First-principles data

Task: estimate the DFT-r2SCAN result for ReGe2 (space group C2/m).
Answer: Re 5d projected DOS at the Fermi level (states/eV per Re atom) 0.87, Ge 4s projected DOS at the Fermi level (states/eV per Ge atom) 0.022 and Ge 4p projected DOS at the Fermi level (states/eV per Ge atom) 0.10

Q: What does r2SCAN+rVV10 give for Nb2VTe4Se2 (space group P3m1)?
A: The Nb 4d projected DOS at the Fermi level (states/eV per Nb atom) is 0.68, the V 3d projected DOS at the Fermi level (states/eV per V atom) is 0.82, the Te 5s projected DOS at the Fermi level (states/eV per Te atom) is 0.007, the Te 5p projected DOS at the Fermi level (states/eV per Te atom) is 0.18 and the Se 4p projected DOS at the Fermi level (states/eV per Se atom) is 0.16.

Task: estimate the DFT-r2SCAN result for Hf6ZnSe2 (space group P-62m).
Answer: Hf 5d projected DOS at the Fermi level (states/eV per Hf atom) 0.49, Zn 3d projected DOS at the Fermi level (states/eV per Zn atom) 0.021 and Se 4p projected DOS at the Fermi level (states/eV per Se atom) 0.065

Task: estimate the DFT-r2SCAN result for La3Au7Ge4 (space group C2/m).
Answer: La 5d projected DOS at the Fermi level (states/eV per La atom) 0.56, La 4f projected DOS at the Fermi level (states/eV per La atom) 0.081, Au 5d projected DOS at the Fermi level (states/eV per Au atom) 0.086, Ge 4s projected DOS at the Fermi level (states/eV per Ge atom) 0.031 and Ge 4p projected DOS at the Fermi level (states/eV per Ge atom) 0.37

Task: estimate the DFT-r2SCAN result for Zr6CoP2 (space group P-62m).
Answer: Zr 4d projected DOS at the Fermi level (states/eV per Zr atom) 1.02, Co 3d projected DOS at the Fermi level (states/eV per Co atom) 0.78 and P 3p projected DOS at the Fermi level (states/eV per P atom) 0.090

Q: What does r2SCAN+rVV10 give for Er5Sb3 (space group Pnma)?
A: The Er 5d projected DOS at the Fermi level (states/eV per Er atom) is 0.88, the Sb 5s projected DOS at the Fermi level (states/eV per Sb atom) is 0.008 and the Sb 5p projected DOS at the Fermi level (states/eV per Sb atom) is 0.083.

Q: What does DFT-r2SCAN give for Mg6In5Sn (space group Cmmm)?
A: The In 5s projected DOS at the Fermi level (states/eV per In atom) is 0.083, the In 5p projected DOS at the Fermi level (states/eV per In atom) is 0.38, the Sn 5s projected DOS at the Fermi level (states/eV per Sn atom) is 0.072 and the Sn 5p projected DOS at the Fermi level (states/eV per Sn atom) is 0.36.

Task: estimate the DFT-r2SCAN result for Sr4AlSi3 (space group Pmm2).
Answer: Sr 4d projected DOS at the Fermi level (states/eV per Sr atom) 0.26, Al 3p projected DOS at the Fermi level (states/eV per Al atom) 0.49 and Si 3p projected DOS at the Fermi level (states/eV per Si atom) 0.12